{"formula": "clean monoclinic HfO2(-111) surface", "case": "I atom (bonded to 2 Hf of the surface) of reacted TiI4 (split into I3Ti (on Hf and O) and I (on Hf)), coverage 0.76 per nm²", "xc": "PBEsol ΔSCF on r²SCAN+rVV10 geometries", "remark": "not checked against measurements; other products may be lower", "core-level I 3d5/2 binding-energy shift (relative to I bonded to Ti in gaseous titanium tetraiodide) [eV]": -2.04}